| Formula | Space group | Case | Method | Remark | Result |
|---|---|---|---|---|---|
| ZnSe (zinc(II) selenide) | - | palladium on the zinc site (PdZn) | DD-RSH-CAM | - | highest stable charge 1 e; lowest stable charge -1 e |
| reaction Ru(CH3)Cp(CO)2* + H* → RuCp(CO)2* + CH4* on Ru(0001) precovered with 10.1 H per nm² | - | 1.59 nm² cell | harmonic transition-state theory on r²SCAN+rVV10//rev-vdW-DF2 | the same calculation in rev-vdW-DF2 missed its lab check on clean surfaces' barriers; the search may have missed a lower arrangement of the layer; may be too fast, as any rise to the separated fragments isn't counted | log10 of the forward rate constant in s⁻¹ (200 °C, per site at unit coverages) 0.9; log10 of the forward rate constant in s⁻¹ (300 °C, per site at unit coverages) 3.2; log10 of the forward rate constant in s⁻¹ (400 °C, per site at unit coverages) 4.9 |
| N-substituted o-HfO2 (Pca2₁, polar) with N on 3.12% of anion sites and compensating vacancies on 1.56% of O sites | - | (111) film at 0% biaxial strain, Hf32O61N2 cell, uniform polarization reversal through the tetragonal structure | r²SCAN | not checked against measurements | switching barrier 72.2 meV per formula unit; energy of the reversed state relative to the start, with the dopants left in place 14.0 meV per formula unit; spontaneous polarization (half the charge switched along c) 48.4 μC/cm² |
| Ta3B4 | Immm | - | PBEsol + Boltzmann transport | the same calculation in r2SCAN missed its lab check | electron mean free path at 295 K, as ρλ over the phonon-limited resistivity (along a) 12.1 nm; electron mean free path at 295 K, as ρλ over the phonon-limited resistivity (along b) 11.3 nm; electron mean free path at 295 K, as ρλ over the phonon-limited resistivity (along c) 11.8 nm; current-weighted electron mean free path at 295 K (along a) 12.8 nm; current-weighted electron mean free path at 295 K (along b) 12.2 nm; current-weighted electron mean free path at 295 K (along c) 12.6 nm |